[TM] MgHg2Te3 in Cc: hole mass (harmonic mean over directions) = 0.152 m_e
[r²SCAN] C15 UAl2, uniaxially strained by +2% along [001]: density of states within about 0.2 eV of the Fermi level = 1.417 states/eV per atom, spin polarisation near the Fermi level = 61.33 %, largest spin moment on one atom = 2.550 μB
[DSH] CsRbCu4Cl4I2 in Pm: calculated band gap = 5.22 eV
[r²SCAN+rVV10] VRu7 in P-6m2: formation energy = -0.08 eV per atom